Simulation summary

We ran PBEsol on HSE06 bands with spin–orbit coupling on Al<sub>2</sub>PAs [P-4m2] (-1.2% strain applied along the [001] axis) (remark: doubtful) and found that its mean transverse electron mobility (⊥ to the loading axis, 300 K) is 575.8 cm²/(V s) and its hole mobility along the stress direction at 300 K is 162.3 cm²/(V s).
When zinc oxide [R3m] (+1.5% strain applied along the [0001] axis) is calculated with PBEsol on HSE06 bands with spin–orbit coupling (remark: doubtful), the mean transverse electron mobility (⊥ to the loading axis, 300 K) is 363.8 cm²/(V s). As measured, unstrained ZnO (wurtzite, P63mc) has an electron mobility of 200 cm²/(V s) (bulk).
We ran PBEsol on HSE06 bands with spin–orbit coupling on SnSi2Ge3 [I-4m2] (+2% uniaxial strain along [001]) (remark: doubtful) and found that its mean transverse electron mobility (⊥ to the loading axis, 300 K) is 494.9 cm²/(V s).
When 2H-silicon carbide (-4.5% strain applied along the [0001] axis) is calculated with PBEsol on HSE06 bands with spin–orbit coupling (remark: doubtful), the mean transverse electron mobility (⊥ to the loading axis, 300 K) is 802.6 cm²/(V s), the one-third of the trace of the hole mobility tensor at 300 K is 461.8 cm²/(V s) and the μ<sub>p</sub> (⊥ stress, avg., 300 K) is 268.2 cm²/(V s). In the lab, unstrained SiC (4H, P63mc) shows a hole mobility of 115 cm²/(V s) (298 K). In the lab, unstrained SiC (phase not stated) shows an electron mobility of 1000 cm²/(V s).